Formula	Space group	System	Theory	Remark	Result
AlN(10-10) with one OH on each surface Al atom and one H on each surface N atom	-	O atom (bonded to Mo; one of 2 alike) of intact adsorbed MoO2Cl2, coverage = 1.08/nm2	r2SCAN on r2SCAN+rVV10 geometries	the surface is metastable, as it has a lower form	ground-state Bader charge of O -0.74 e; Bader charge of O with the core hole (hole charge included) -0.49 e; change in adsorbate Bader electron population from the ground state to the core-hole state (overestimates electron transfer) 0.19
β-ZrF4(100) + 1 ZrF4 unit	-	reaction Zr* + 4 F* + 2 Hdmae(g) → ZrF2(dmae)2(g) + 2 HF(g) (dmae = 2-dimethylaminoethoxide) at the added Zr atom (originally bonded to 6 F), periodic surface cell, 1.54 nm² in area	ωB97M-V//r2SCAN+rVV10	r2SCAN+rVV10 missed its lab check on which materials etch	overall energy of reaction per atom etched 1.69 eV
P4mm PbTiO3(001) ferroelectric capacitor with RuO2-terminated SrRuO3(001) top and bottom electrodes in short circuit	-	17 cation planes thick, ending in PbO, cubic perovskite SrRuO3 strained to fit the film, abrupt single-domain model, with La in place of all the outermost cations at its top interface, polarized away from the top interface, reached by spontaneous reversal from the opposite polarity	RPBE on r2SCAN+rVV10 geometries	not checked against measurements; sensitive to spin; carriers spilled into the film in r2SCAN+rVV10, so barriers and fields reflect a pinned band edge, not the interface	E_z in the film (+z along the out-of-plane polarization) -2.2 MV/cm
bare Si(001)-2×1	-	gain peak (mostly the Ge-H stretch of GeH bonded to three Si) in the infrared difference spectrum (after less before, reacting groups only, field normal to the surface, 20 cm-1 line width) of the step SnH4(g) → SnH3* + H* (at neighbouring atoms of two dimers in one row (bare Ge and bare Ge)), computational cell 2.4 nm² in area	r2SCAN+rVV10	not checked against measurements; the product may have lower forms	increase in infrared intensity per cell (equivalent single line of the same height) 18 km/mol
the reaction Ir(cyclo[CCHCHCHCH])* → Ir* + cyclo[CCHCHCHCH]* on Si-terminated IrSi(011) (axes b < a < c) precovered with 15.3 Si per nm²	-	1.57 nm² cell	harmonic transition-state theory on optB88-vdW//rev-vdW-DF2	the same calculation in rev-vdW-DF2 missed its lab check on clean surfaces' barriers; an adsorbed state may be short-lived; the saddle has no imaginary mode on a rigid slab; the layer is metastable	log10 of the forward rate constant in s⁻¹ at 200 °C 2.2; log10 of the forward rate constant in s⁻¹ at 300 °C 4.1; log10 of the forward rate constant in s⁻¹ at 400 °C 5.5
α-cristobalite SiO2(101) surface with 4.9 single silanols/nm²	-	etch step (*NH)SiF(CH3)2 + H2O(g) → *NH2 + SiF(CH3)2(OH)(g) (H2O breaking the last Si-N back bond), simulation box with 1.63 nm² in-plane area	transition-state theory on r2SCAN+rVV10	this method missed its lab check on barriers	log10 reaction rate (s⁻¹ per free site, from gas, 1 Torr, 25 °C) -7.3; log10 reaction rate (s⁻¹ per free site, from gas, 1 Torr, 250 °C) -3.2; log10 reaction rate (s⁻¹ per free site, from gas, 1 Torr, 600 °C) -0.9; log10(k/s⁻¹) for barrier crossing from the adsorbed state at 25 °C -5.2; log10(k/s⁻¹) for barrier crossing from the adsorbed state at 250 °C 2.5; log10(k/s⁻¹) for barrier crossing from the adsorbed state at 600 °C 6.6
Si DB backed by three O atoms near the Si0.75Ge0.25(001)/SiO2 interface, Si0.75Ge0.25 strained to Si	-	3.6 Å into the amorphous SiO2 from interface 2, total charge 0, reaction: Si-H + NH3 → Si-NH2 + H2	r2SCAN + transition-state theory with a kT/h prefactor	one path at one site in one model; the reactants have a lower arrangement; not checked against measurements	log10 of the ZPE-corrected forward rate constant in s⁻¹ at 125 °C -2.4; log10 of the ZPE-corrected forward rate constant in s⁻¹ at 400 °C 4.1
rhombohedral Ni2AuSn4	#166	-	TASK	not checked against measurements	total Fermi surface area, summed over both spins 23.7 Å⁻²; v_F (Fermi-surface average) 9.40 ×10⁵ m/s; N(E_F) 0.343 states/(eV atom)
rutile SnO2(110), initially bare, after 1.6 H per nm² were adsorbed	-	reaction 1/2 H2(g) → H(surface), periodic surface cell, 1.29 nm² in area	rev-vdW-DF2//r2SCAN+rVV10	not checked against measurements; electrons probably enter the slab's conduction band, so it's sensitive to the cell and method; sensitive to the slab's thickness	average reaction energy from zero to this coverage -1.24 eV
a shorted capacitor of polar (Pca21) Hf0.5Zr0.5O2 (001) between Mo(110) electrodes	-	8 cation planes thick, ordered alloy, bcc Mo strained to fit the film, abrupt single-domain model, polarization counted from cubic fluorite, with Al in place of the metal of the electrode's first plane at its top interface, at the bottom electrode	RPBE on r2SCAN+rVV10 geometries	the same calculation in r2SCAN+rVV10 missed its lab check; an electrode reconstructed; includes any change in the interface's bonding	change in electron Schottky barrier height on polarization reversal (P away from minus toward the electrode) -0.03 eV
a-InGaO (In:Ga = 3:1)	-	In atom (bonded to 5 O; to 6 O without the defect; 2.50 Å from the defect) at an O vacancy (charge 0; the missing O was bonded to 2 In and 2 Ga; nearest metals Ga at 1.7 Å, In at 2.3 Å, Ga at 2.4 Å, In at 2.5 Å and Ga at 3.5 Å)	DFT-r2SCAN	such values missed their lab check, which had only other elements; a learned potential made the glass; the structure isn't a minimum in HSE06; it may ionize in a larger cell	¹¹⁵In NQCC (C_Q) -250 MHz; η_Q 0.61
cristobalite-like GeSe2	I-42d	Pt on Ge's site	r2SCAN+rVV10 with HSE06 band edges	spin-orbit coupling matters here, and is left out; less sure for a partly filled d or f shell	(-/2-) thermodynamic transition level above the valence band edge 1.74 eV; (-/2-) thermodynamic transition level below the conduction band edge 0.64 eV; (2-/3-) thermodynamic transition level above the valence band edge 2.07 eV; (2-/3-) thermodynamic transition level below the conduction band edge 0.30 eV
vapor-phase oxidative addition (OA) step Pt(CH2CHCH2)2 + GeH4 → PtH(CH2CHCH2)2(GeH3)	-	-	ωB97M-V//ωB97X-D3(BJ)	this method missed its lab check on transition metals' reaction enthalpies	ΔH of reaction at 298 K -11.0 kJ/mol; reaction Gibbs free energy (T = 100 °C, p = 1 bar) 37.8 kJ/mol; reaction Gibbs free energy (T = 200 °C, p = 1 bar) 51.4 kJ/mol; reaction Gibbs free energy (T = 300 °C, p = 1 bar) 64.8 kJ/mol; reaction Gibbs free energy (T = 400 °C, p = 1 bar) 78.2 kJ/mol
4H-silicon carbide	-	silicon–chlorine complex (Si_C–Cl_C), 4H polytype, charge +2, spin 1/2, on the hexagonal site of C and the quasi-cubic site of C, about Cs symmetry, nucleus: C with 4 Si at 1.87 to 1.90 Å, 4.37 Å from the atom with the most spin, mean of 2 alike	PBEsol on HSE06 geometries	-	¹³C Fermi contact term a 19.8 MHz; dipolar part of the ¹³C hyperfine interaction, (A∥ − A_iso)/2 1.02 MHz; net unpaired spin inside the atomic Voronoi polyhedron 0.012 electrons
amorphous In-Ga-Zn-O (In:Ga:Zn = 3:2:1)	-	O atom (bonded to 1 In and 2 Ga; 3.90 Å from the defect) at interstitial H (charge +1; as a hydroxyl; nearest metals In at 2.6 Å, In at 2.7 Å, In at 2.7 Å, Ga at 2.8 Å and In at 3.0 Å)	DFT-r2SCAN	such values missed their lab check; a learned potential made the glass	electric quadrupole coupling constant C_Q of the O-17 nucleus 5.53 MHz; η_Q 0.56
sulfur-doped 2H-WSe2 (P63/mmc) at a doping concentration of 2.0×10²¹ cm⁻³ (6.25% of Se sites)	-	layered bulk, neutral dopants in a periodic supercell, undoped r2SCAN+rVV10 lattice parameters, without SOC	HSE06 on r2SCAN+rVV10 geometries	not checked against measurements	energy of the conduction-band valley on the K→H line at 0.25 of its length relative to the CB minimum, undoped host 0.259 eV; Δ(E_valley − E_CBM) on doping for the conduction valley at fraction 0.25 from K toward H -0.040 eV; K valley depth below the valence band maximum (undoped host) 0.192 eV; doping-induced change in the energy separation between the valence band maximum and the valence valley at K 0.038 eV
reaction Cu(dmap)2* → Cu(CH3N(CH3)CH2CH(CH2)O)(dmap)* + H* on Al-terminated θ-CuAl2(001) precovered with 21.9 Cu per nm²	-	1.83 nm² cell, dmap: 1-dimethylamino-2-propoxide	harmonic transition-state theory on RPBE//rev-vdW-DF2	the layer has a lower arrangement that the search missed; the surface itself rearranges; the layer is metastable; may be too fast, as any rise to the separated fragments isn't counted	log₁₀ of the surface reaction probability per collision from the gas phase at 300 °C -6.9
(0001)-oriented α-Al2O3 with a hydroxylated surface (15.3 bridging OH sites/nm²)	-	band of the Hf-O stretch of OH bonded to Hf (one mode per cell) at the reacting site after the step O-H* + O-Hf(OH)3* → (O)2Hf(OH)2* + H2O (earlier: HfCl4 binds at O-H and loses Cl as HCl, then H2O replaces the grafted group's Cl with OH, releasing HCl (three times)), computational cell 1.4 nm² in area	r2SCAN+rVV10	such values missed their lab check in r2SCAN+rVV10; the product may have lower forms	harmonic wavenumber 620 cm^-1; harmonic wavenumber after deuteration (H → D) 608 cm^-1
HfO2 (amorphous)	-	reaction Hf-O + H2S → Hf-SH + H-O of one molecule with one Hf-O bond, breaking one 2.12 Å bond, chosen for its low saddle-point energy, between an attacked Hf with 7 O ligands and a leaving O linking 3 Hf at 103° and 141° to the bond	r2SCAN+rVV10	a learned potential made the glass; other bonds change too; the attacked bond doesn't fully break	zero-point contribution to the energy of reaction (referenced to the isolated molecule and pristine glass) 0.18 eV
amorphous Ga-Zn oxide (Ga:Zn = 1:2)	-	Zn atom (bonded to 4 O at 1.92 to 2.05 Å), defect-free, quenched sample 6	HSE06 on r2SCAN geometries	such values missed their lab check; a learned potential made the glass	⁶⁷Zn NQCC (C_Q) -16.0 MHz
amorphous In-Ga-Zn-O (In:Ga:Zn = 1:1:2)	-	Ga atom (neighbours O at 1.82, 1.88 and 1.91 Å; nearest metal Zn at 2.89 Å; 4.85 Å from the defect) with the most spin in its sphere at an O vacancy (charge +1; the missing O was bonded to 2 Ga and 1 Zn; nearest metals Ga at 1.9 Å, Zn at 2.3 Å, Ga at 2.4 Å, Zn at 3.1 Å and Ga at 3.5 Å)	DFT-r2SCAN	not checked against measurements; a learned potential made the glass; this method's Ga and In couplings were 30 to 70% too small in two measured radicals; the isotropic part lacks core polarization; this form is never the stable one in HSE06	isotropic average Tr(A)/3 of the ⁶⁹Ga hyperfine tensor 1947 MHz; ⁶⁹Ga principal HFCC (smallest in magnitude) 1886 MHz; principal ⁶⁹Ga HFCC (middle in magnitude) 1888 MHz; largest-magnitude principal value of the ⁶⁹Ga hyperfine tensor 2068 MHz
amorphous InGaZnO4 (cooled at 270 K/ps)	-	O atom (of those within 4 Å) whose 1s level changes most at an O vacancy holding one H (charge -1; with two electrons trapped on metals)	HSE06 ΔSCF on r2SCAN geometries	not checked against measurements; a learned potential made the glass; most sites may ionize in a larger cell; some sites aren't minima in HSE06; some sites include a lasting rearrangement of the glass; most sites are probably less stable than at charge +1	O 1s binding energy shift scatter (1σ, 26 sites) 0.58 eV
a parallel bilayer of CdCl2 midway between AbC AbC and AbC BcA stacking	-	sites lettered from the bottom, anions in capitals	rev-vdW-DF2	not checked against measurements	E − E(AbC AbC) 13.13 meV per unit cell; vertical distance between the nearest atomic planes of adjacent layers 3.084 angstrom
a-GaZnO (Ga:Zn = 1:1)	-	O atom (bonded to 2 Ga and 1 Zn; 2.67 Å from the defect) at an O vacancy (charge +2; the missing O was bonded to 2 Ga and 1 Zn; nearest metals Zn at 1.5 Å, Ga at 2.1 Å, Ga at 2.9 Å, Zn at 3.1 Å and Ga at 3.3 Å)	DFT-r2SCAN	such values missed their lab check; a learned potential made the glass; includes a lasting rearrangement of the glass	electric quadrupole coupling constant C_Q of the O-17 nucleus 4.85 MHz; η_Q 0.09